Calculated properties

CdMgSe2 [R3m, #160], +0.5% equibiaxial strain in (10-10)
functional: DFT-PBE
remark: doubtful
static dielectric constant ε0: 9.2

double perovskite strontium magnesium tungstate [I4/m, #87], (001) biaxial strain, ε∥ = -3%, ε⊥ = 0
functional: DFT (r2SCAN)
static dielectric constant ε0: 16.4

In2Sc2YN5 [Imm2, #44]
functional: DFT (r2SCAN)
static dielectric constant ε0: 48.7

wurtzite zinc sulfide [P63mc, #186], -3.6% equibiaxial strain in (11-20)
functional: DFT-PBE
static dielectric constant ε0: 8.9
experiment: unstrained ZnS (sphalerite, F-43m): static permittivity = 8.3 (mineral)

ZrHf3O8 [P-42m, #111]
functional: DFT (r2SCAN)
remark: doubtful: two programs disagree under PBEsol
static dielectric constant ε0: 94.4

Mg3PAs [Pmm2, #25], +1.5% equibiaxial strain in (010)
functional: DFT-PBEsol
remark: doubtful
static dielectric constant ε0: 13.7

SnCdF6 [R-3, #148], +1.5% equibiaxial strain in (0001)
functional: DFT-PBE
static dielectric constant ε0: 5.7

In4ZnMgO8 [F-43m, #216]
functional: DFT-PBE
static dielectric constant ε0: 10.7

MoWSe4 [P-6m2, #187], in the unit cell of WMoS4
functional: PBE+D3(BJ)
remark: doubtful
static dielectric constant ε0: 16.5

wurtzite tin carbide [P63mc, #186], (0001) biaxial strain, ε∥ = +1.5%, ε⊥ = 0
functional: DFT-PBE
remark: doubtful
static dielectric constant ε0: 15.2

AuYO2 [P63/mmc, #194], -1.5% equibiaxial strain in (0001)
functional: DFT-PBE
static dielectric constant ε0: 11.7

smithsonite (zinc carbonate) [R-3c, #167], pressure: 15 GPa
functional: DFT-PBEsol
static dielectric constant ε0: 9.0
experiment: ZnCO3 (smithsonite, R-3c) at ambient pressure: static permittivity = 9.5